First-principles data

Cs2Mn3S4 (space group Ibam) | HSE06 | computed least direct gap: 3.59 eV
Mn13Si3 (space group P4mm) | r²SCAN (remark: the magnetic order is undecided) | magnetic moment: 0.00 μB per atom
Co3C2 (space group P-3m1) | r²SCAN | density: 5.73 g/cm³ | energy above competing phases: 306 meV/atom | cohesive energy: 5.58 eV/atom | states at Fermi level: 0.54 per eV per atom
CuSc2Te2F4 (space group Pmm2) | r2SCAN+rVV10 | formation energy: -2.75 eV per atom